First-principles data

We ran r2SCAN with half a core hole on an O atom (neighbours Zn at 1.97 Å (which has 4 O), Zn at 2.13 Å (5 O), In at 2.18 Å (6 O), In at 2.21 Å (5 O)) in amorphous phase of InGaZnO4 (3 K/ps quench) (melt-quench model no. 8, without defects, 1 eV smearing, energy calibration from the experimental ZnO peak position) (remark: not checked against measurements; a learned potential made the glass) and found that its O K-edge absorption cross section at the 1st of 3 peaks is 1.30 Mb, its oxygen K-edge photoabsorption cross section at peak 2 of 3 is 0.70 Mb and its oxygen K-edge X-ray absorption cross section at peak 3 of 3 is 0.49 Mb.
When an O atom (neighbours In at 2.13 Å (which has 6 O), In at 2.14 Å (5 O), In at 2.19 Å (6 O), In at 2.20 Å (7 O)) in amorphous indium gallium oxide with an atomic In:Ga ratio of 3:1 (melt-quench model no. 7, without defects, 1 eV smearing, energy calibration from the experimental ZnO peak position) is calculated with r2SCAN with a full core hole (remark: not checked against measurements; a learned potential made the glass), the O K-edge absorption cross section at the 1st of 3 peaks is 1.23 Mb, the oxygen K-edge photoabsorption cross section at peak 2 of 3 is 0.77 Mb and the oxygen K-edge X-ray absorption cross section at peak 3 of 3 is 0.61 Mb.